DFT results

Q: What does r2SCAN meta-GGA give for amorphous SnO2 (remark: a learned potential made the glass; not checked against measurements)?
A: The percentage of O atoms with coordination number 2 is 14 %, the percentage of O atoms with coordination number 3 is 83 % and the percentage of O atoms with coordination number 4 is 3 %.

Task: estimate the r2SCAN meta-GGA result for amorphous quaternary In-Ga-Sn-O oxide, In:Ga:Sn = 1:1:1 by atom count (remark: a learned potential made the glass; not checked against measurements).
Answer: percentage of O atoms with coordination number 2 3 %, percentage of O atoms with coordination number 3 78 % and percentage of O atoms with coordination number 4 19 %